Simulation summary

(110) surface of iron with one adatom, reaction Fe(CH3COO)* + CH3COOH(g) → Fe(CH3COO)2* + 0.5 H2(g) at the added Fe atom (originally bonded to 4 Fe), in-plane supercell area: 1.44 nm2 by RPBE//r²SCAN+rVV10 (remark: not checked against measurements; a state may be metastable) -> energy change on ligand uptake -0.79 eV
fluorinated monoclinic ZrO2(-111), with 18.0 F per nm², reaction Zr* + F* + HCl(g) → ZrCl* + HF(g) at a top Zr atom (originally bonded to 6 F; already out on the surface, 6.4 Å from its lattice site), in a rebuilt form of the surface, 1.33 nm² cell by ωB97M-V//r²SCAN+rVV10 (remark: not checked against measurements; the surface has many rebuilt forms, and lower ones may exist; the surface is metastable, as it has a lower form) -> energy change on ligand uptake 0.23 eV